DFT results

| crystal | symmetry | case | theory | result |
|---|---|---|---|---|
| Mo5Ge3C | P63/mcm | neutral C vacancy, 36-atom cell | DFT-r2SCAN | density of states within about 0.4 eV of the Fermi level 0.776 states/eV per atom |
| InGa4P5(11-20) surface | R3m | 7.8 Å thick | DFT-HSE06 | surface energy 0.76 J/m2 |
| Rh3Ga2Al2(0001) surface | R-3m | 6.7 Å thick | r²SCAN+SOC | work function 4.64 eV |
| VW2GeSi5(010) surface | Fmm2 | 20.4 Å thick | vdW-DF-C09 | calculated band gap 0.00 eV |